Simulation summary

ZnHfN2 [P3m1] by HSE06 hybrid DFT -> calculated band gap 3.36 eV
Ta2BC [Cmcm] by GGA-PBEsol -> shear modulus 183 GPa, Young's modulus 457 GPa
Ca3C16Cl2 [R-3m] by r2SCAN+rVV10 -> volume 12.7 Å³ per atom
Al3BC [P63cm] by r2SCAN meta-GGA -> energy above competing phases -77 meV/atom
Ce2MnN3 [Immm], (103) surface by GGA-PBEsol -> work function 3.67 eV
TlCu15Zn8Sn8S32 [P-4] by r2SCANh -> formation energy -0.58 eV per atom
WSiO5 [P4/n], (001) surface by r2SCAN meta-GGA -> ionization energy 8.70 eV
NaZr8TaC8Bi2 [P3m1] by r2SCAN meta-GGA -> magnetic moment 0.00 μB per atom
Si2OSe3 [P-4n2] by r2SCAN meta-GGA -> magnetic moment 0.00 μB per atom
TaNbC [P3m1], dilute Cu dopant by GGA-PBEsol -> heat of solution of Cu 2.81 eV, heat of solution of Cu at saturation 2.81 eV, change of volume by one atom of Cu -3.7 Å³, excess of the heat at saturation over that from the element 0.00 eV
molybdenite (MoS2) [P63/mmc] by r2SCAN+rVV10 -> exfoliation energy 22.8 meV/Å², exfoliation energy without the dispersion term 3.6 meV/Å²
Mn2CoSn [Imm2] by r2SCAN meta-GGA -> shear modulus 42 GPa, Young's modulus 111 GPa
NaRhS2 [P-3m1] by r2SCAN meta-GGA -> volume 17.8 Å³ per atom
KGaAl4O2N4 [I-4m2] by r2SCAN+rVV10 -> magnetic moment 0.00 μB per atom
TiSi2 [I41/amd], (116) slab by r2SCAN meta-GGA (remark: on (116), with the saddle 0.02 eV below the gas) -> barrier to splitting gaseous H2 in r2SCAN 0 eV
HfZr3TiTcSe12 [P1] by r2SCAN+rVV10 -> volume 24.4 Å³ per atom
Hf3Nb4C5 [P-1], neutral C vacancy by r2SCAN meta-GGA -> change of the net moment by a vacancy 0.00 μB
Ba7Ca8Ni(O2)16 [P1] by PBE0 -> formation energy -1.82 eV per atom
Cu24Al7Sb [Imm2], (103) slab by r2SCAN meta-GGA -> surface energy 1.47 J/m²
NdCuO3 [Pbcm] by HSE06 hybrid DFT (remark: 4f levels left out) -> calculated least direct gap 2.74 eV
BiCuOSe [P4/nmm] by HSE06 hybrid DFT -> calculated band gap 1.13 eV; vs measured: band gap 0.8 eV (ZrSiCuAs type, indirect)
CaBi2O4 [C2/c], (11-1) surface by r2SCAN meta-GGA -> surface energy 0.37 J/m²
Ba7Ir2O12 [R32] by r2SCAN meta-GGA -> density 6.88 g/cm³, energy above competing phases 9 meV/atom, cohesive energy 5.28 eV/atom
Ba7Ge4Te5 [Pm] by r2SCAN meta-GGA -> calculated least direct gap 1.30 eV, calculated band gap with spin-orbit coupling 1.28 eV
Na3Sn2GeP3 [P31m] by r2SCAN+rVV10 -> volume 24.1 Å³ per atom
KTi2VSb5 [Cmmm] by r2SCAN+rVV10 -> shear modulus 11 GPa, Young's modulus 30 GPa
Ti2Al5Ge [Cmmm] by r2SCAN meta-GGA -> magnetic moment 0.00 μB per atom
wurtzstannite Cu2CdGeS4 by r2SCAN meta-GGA -> bulk modulus 76 GPa
ZrW4Zn [P4/nmm] by r2SCAN meta-GGA -> calculated band gap 0.00 eV
Bi2B3Br3 [I4/mcm], (211) surface by r2SCAN+rVV10 -> surface energy 0.20 J/m²
PbTi12Ge11O48 [Cmmm] by r2SCAN meta-GGA -> formation energy -2.48 eV per atom
CuPF6 [R-3] by derived from HSE06, and from the study of self-trapping (r2SCAN+rVV10, with the carrier's self-interaction removed) -> calculated band gap less the depth of the self-trapped hole's level 1.43 eV